compound	system	functional	remark	transition level above valence band of amorphous Si3N4 (+1/-1) [eV]
N vacancy near the SiO₂/Si₃N₄ interface	at a depth of 0.3 Å in amorphous Si₃N₄ from interface 2, 3-fold coordinated by Si	HISS	one site in one model; the same calculation in HSE06 missed its lab check	3.20